| Crystal | System | Method | Remark | Shortest axis of the pseudocubic unit cell [angstrom] | Median of the three pseudocubic lattice parameters [angstrom] | Pseudocubic long-axis length [angstrom] |
|---|---|---|---|---|---|---|
| antipolar orthorhombic (Pbca) HfO2 with Sr on 3.12% of the cation sites and compensating vacancies on 1.56% of the O sites | clamped to the polar phase's (001) plane at -1% biaxial strain, in its own lowest orientation, one quasi-random Hf31SrO63 cell | r2SCAN+rVV10 | not checked against measurements | 4.972 | 5.097 | 5.191 |
| polar Pca2₁ Hf0.5Zr0.5O2 containing Sc on 6.25% of cation sites together with compensating O-site vacancies on 1.56% of O sites | +2% biaxial strain relative to the polar phase's (111) plane, lowest-energy orientation for this phase, one Hf15Zr15Sc2O63 SQS cell | PBEsol | not checked against measurements | 5.071 | 5.104 | 5.275 |
| polar Pca2₁ Hf0.5Zr0.5O2 containing La on 6.25% of cation sites together with compensating O-site vacancies on 1.56% of O sites | -3% biaxial strain relative to the polar phase's (111) plane, lowest-energy orientation for this phase, one Hf15Zr15La2O63 SQS cell | r²SCAN | not checked against measurements | 5.054 | 5.095 | 5.232 |
| Y-doped, O-deficient tetragonal Hf0.5Zr0.5O2 (P42/nmc) with Y on 6.25% of cation sites and compensating vacancies on 1.56% of O sites | +2% biaxial strain relative to the polar phase's (001) plane, lowest-energy orientation for this phase, one Hf15Zr15Y2O63 SQS cell | r2SCAN+rVV10 | not checked against measurements; the tetragonal cell is distorted, and is tetragonal only on average | 5.152 | 5.156 | 5.368 |
| non-polar orthorhombic (Pbcn) HfO2 with Ce on 6.25% of the cation sites | clamped to the polar phase's (001) plane at -2% biaxial strain, in its own lowest orientation, one quasi-random Hf30Ce2O64 cell | r²SCAN | not checked against measurements | 4.957 | 5.163 | 5.755 |
| antipolar Pbca phase of ZrO2 with Gd substituted on 12.5% of the cation sites and 3.12% of the O sites vacant for charge compensation | σ = 0, single SQS configuration, Zr28Gd4O62 | r2SCAN+rVV10 | not checked against measurements | 5.091 | 5.153 | 5.284 |
| Ge-alloyed polar Pca2₁ Hf0.5Zr0.5O2 with Ge on 6.25% of cation sites | +1% biaxial strain relative to the polar phase's (111) plane, lowest-energy orientation for this phase, one Hf15Zr15Ge2O64 SQS cell | r2SCAN+rVV10 | not checked against measurements | 5.029 | 5.059 | 5.309 |
| polar Pca2₁ ZrO2 containing Ba on 3.12% of cation sites together with compensating O-site vacancies on 1.56% of O sites | 0% biaxial strain relative to the polar phase's (111) plane, lowest-energy orientation for this phase, one Zr31BaO63 SQS cell | PBEsol | not checked against measurements | 5.053 | 5.094 | 5.276 |
| monoclinic P21/c ZrO2 co-doped with Y (12.5%) and Nb (12.5%) on the cation sublattice | σ = 0, single SQS configuration, Zr24Y4Nb4O64 | LDA | not checked against measurements | 5.091 | 5.198 | 5.236 |
| tetragonal (P42/nmc) ZrO2 with Cd on 6.25% of the cation sites and compensating vacancies on 3.12% of the O sites | stress-free, one quasi-random Zr30Cd2O62 cell | r2SCAN+rVV10 | not checked against measurements | 5.096 | 5.101 | 5.178 |
| antipolar orthorhombic (Pbca) HfO2 with Zr on 25% of the cation sites, with the dopants filling adjacent cation planes in turn, normal to the polar phase's a axis | unstrained Hf24Zr8O64 supercell | PBEsol | - | 4.998 | 5.052 | 5.226 |
| Co-doped, O-deficient tetragonal Hf0.5Zr0.5O2 (P42/nmc) with Co on 6.25% of cation sites and compensating vacancies on 3.12% of O sites | σ = 0, single SQS configuration, Hf15Zr15Co2O62 | LDA | not checked against measurements | 5.015 | 5.020 | 5.083 |
| P42/nmc Hf0.5Zr0.5O2 containing 6.25 cation% Gd, 3.12 cation% Ti and compensating vacancies on 1.56% of O sites | σ = 0, single SQS configuration, Zr15Hf14Gd2TiO63 | r2SCAN+rVV10 | not checked against measurements | 5.087 | 5.088 | 5.167 |
| monoclinic (P21/c) HfO2 with Ba on 9.38% of the cation sites and compensating vacancies on 4.69% of the O sites | stress-free, one quasi-random Hf29Ba3O61 cell | r2SCAN+rVV10 | not checked against measurements | 5.109 | 5.233 | 5.322 |
| monoclinic (P21/c) HfO2 with V on 12.5% of the cation sites and N on 6.25% of the anion sites | stress-free, one quasi-random Hf28V4O60N4 cell | LDA | not checked against measurements | 5.014 | 5.107 | 5.201 |
| tetragonal (P42/nmc) ZrO2 with Al on 6.25% of the cation sites and compensating vacancies on 1.56% of the O sites | clamped to the polar phase's (111) plane at -3% biaxial strain, in its own lowest orientation, one quasi-random Zr30Al2O63 cell | r²SCAN | not checked against measurements | 5.068 | 5.078 | 5.272 |